Task: estimate the RPBE on r2SCAN geometries result for one impact of a neutral 25 eV Cl atom on Si(100)-(2×1), with one F on each dimer atom (incident along the normal, aimed at a point 0.1 Å from the highest Si atom, on a line that passes 0.59 Å from F 1.5 Å above the top and 0.10 Å from Si at the top, slab at 0 K, at the moment of the greatest force on the projectile) (remark: not checked against measurements; one trajectory, not a mean).
Answer: potential energy relative to the slab at rest and the projectile at infinity 8.42 eV